chlorinated m-HfO2(-111) with 9.2 Cl/nm², top Hf atom (originally bonded to 4 O and 3 Cl) carrying 1 NMe3, periodic surface cell, 1.31 nm² in area | r2SCAN+rVV10 (remark: includes the strain of a crowded layer) | Bader charge of the Hf atom: 2.50 e | total Bader charge of the ligands: 0.11 e | outward displacement of the Hf atom: 3.76 Å | length of the Hf atom's shortest bond to the surface: 2.48 Å | number of the Hf atom's remaining bonds to the surface: 3